Computed values

Mg2CdZnSe2S2 (Amm2)
functional: HSE
alloy formation enthalpy from the Amm2 parent compounds Mg2CdZnSe4 and Mg2CdZnS4: 8.059 meV per atom